NaCe2Y5Th2N10 in P3m1; DFT (r2SCAN); formation energy from the elements: -1.69 eV atom⁻¹
LaFe8Sc15S32 in R-3m; DFT (r2SCAN); volume: 21.0 Å³/atom
Y3Ga3V2O12 in Ia-3d; DFT (r2SCAN) (remark: the magnetic order is undecided); magnetic moment: 0.20 μB per atom
MoSi2N4 in R3m; the study of doping limits (r2SCAN+rVV10, against HSE06's band edges); p-type dopability limit above the valence band edge: -1.54 eV; n-type doping limit below the conduction band minimum: -0.68 eV; larger of the n-type and p-type doping limits: -0.68 eV
KBa23Bi15O60(SO4) in R3m; hybrid DFT (HSE06); calculated bandgap: 2.98 eV
Tl4Y7UCl28 in P1; hybrid DFT (HSE06); calculated minimum direct energy gap: 2.54 eV; calculated band gap including spin-orbit coupling: 2.30 eV
Hf2CN in R-3m; DFT (r2SCAN); formation energy from the elements: -1.56 eV atom⁻¹
Fe4GaB4(010) slab in Immm; DFT (r2SCAN); surface energy γ: 1.52 J m-2
Sr3AlN3 in C2/m, (001) surface; r2SCAN+rVV10; surface energy γ: 1.16 J m-2
SrRhGe3 in I4mm; DFT (r2SCAN); calculated bandgap: 0.00 eV
CsBaTa2O6F in P4/mmm; DFT (r2SCAN); magnetic moment: 0.00 μB per atom
ScAu2 in I4/mmm; DFT (r2SCAN); energy above the lowest-energy combination of other phases: -94 meV per atom
CaPtSn2(001) slab in Immm; DFT (r2SCAN); workfunction: 2.98 eV
Mg3HfBe2B26 in C2; hybrid DFT (HSE06); calculated bandgap: 1.41 eV
TaSi2 in Fddd; DFT (r2SCAN); r2SCAN full-QHA average linear CTE at 300 K: 6.8 ×10⁻⁶ K⁻¹; percentage of the positive CTE contribution offset by negative-Grüneisen modes at 300 K (r2SCAN): 0.00 % [experiment: TaSi2 (hexagonal, P6222): linear thermal expansion coefficient = 9 10⁻⁶/K (273 to 1273 K)]
K3W5O15 in P4/mbm; DFT (r2SCAN); magnetic moment: 0.02 μB per atom
Y3IrSn2 in Pnma; DFT (r2SCAN); formation energy from the elements: -0.90 eV atom⁻¹
GaHfSe3 in P6_3/mmc; hybrid DFT (HSE06); calculated minimum direct energy gap: 1.94 eV; calculated band gap including spin-orbit coupling: 0.84 eV
Pt2OS in P-4m2; the study of doping limits (r2SCAN, against HSE06's band edges); p-type dopability limit above the valence band edge: -1.62 eV; n-type doping limit below the conduction band minimum: 0.06 eV
Sc4TaC4Br in P63/mmc; DFT (r2SCAN); incompressibility: 144 GPa
LaCuO3 in R-3c; r2SCAN+U; crystal density: 7.21 g/cc; energy above the lowest-energy combination of other phases: 14 meV per atom
B-V2O5; r2SCAN+rVV10; formation energy from the elements: -2.48 eV atom⁻¹ [experiment: V2O5 (Pmmn): formation enthalpy = -373 kcal/mol (298 K)]
GaGeH3CO3 in R-3; r2SCAN+D4; shear modulus μ: 20 GPa; Young's modulus (Y): 50 GPa
Sr7CuIr16O48 in C2; DFT (r2SCAN); volume: 13.9 Å³/atom
In12Ga4BiP15 in P-4m2; DFT (r2SCAN); shear modulus μ: 37 GPa; Young's modulus (Y): 94 GPa
Fe4SnSe9 in P-1; r2SCAN+rVV10; magnetic moment: 0.00 μB per atom
SrRhAl2 in Cmcm; DFT (r2SCAN); volume: 22.1 Å³/atom
BiScTe3 in R3m; r2SCAN+rVV10; formation energy from the elements: -0.83 eV atom⁻¹
Rb4Cd2WO2F10 in Pm; r2SCAN+rVV10; magnetic moment: 0.00 μB per atom
Al34(NH)4(NH2)N31 in Cm; G₀W₀@r2SCAN, before the exciton; calculated QP gap Eg (G₀W₀, no e–h interaction): 5.70 eV
MnPtAu(001) slab in Imm2; DFT (r2SCAN); surface energy γ: 1.43 J m-2
Hg2SnSiP4 in I-4; hybrid DFT (HSE06); calculated bandgap: 1.17 eV